First-principles data

* normal spinel cobalt gallate, gap: HSE06, wavelength: 589, thickness: 500: an independent-particle absorption spectrum (r2SCAN, shifted to HSE06's gap) calculated height of the onset of absorption above the band gap 0.49 eV, refractive index at 589 nm 1.93, birefringence at 589 nm 0.000 [measured: refractive index = 1.98 (spinel, single crystal, at 800 nm, ellipsometry)]
* hexagonal InGaO3 (P63/mmc): the study of doping limits (r2SCAN, against HSE06's band edges) n-type doping limit below the conduction-band bottom -1.60 eV, p-type doping limit above the valence-band top 1.22 eV
* SrRhSi2 (Cmcm): r²SCAN volume 19.6 Å³/atom
* Pd3Ag4 (Immm): r²SCAN formation energy -0.07 eV/atom
* CsCdBr3 (Pnma): r2SCAN+rVV10 mean surface energy of the equilibrium shape 0.25 J/m², share of the equilibrium shape on its main form of face 36 %, flatness of the equilibrium shape 1.1, elongation of the equilibrium shape 1.28, sphericity of the equilibrium shape 0.92, formation energy of a 5 nm particle -1.419 eV per atom
* C5H9O2N (P21/c): r2SCAN+rVV10 density 1.48 g/cm³, energy above competing phases 112 meV/atom, cohesive energy 4.51 eV/atom
* Cu2TiSe3 (C2/m): an optimally tuned hybrid (PBE-based, with a spin-orbit correction) calculated excess of the least direct gap over the band gap, by the optimally tuned hybrid 0.16 eV
* MgAl2SiN4 (Pmn21), Mn replacing Mg: r2SCAN, against HSE06's band edges defect's donor level, below the conduction-band bottom 4.00 eV, defect's acceptor level, above the valence-band top 5.52 eV, defect's deepest level, from the nearer band edge 1.65 eV